First-principles data

PBEsol+D3 gives a (010)-oriented surface of ordered CaS0.8Se0.2 (C2/m, #12) (slab thickness = 4.0 Å) an ionization energy of 4.7 eV.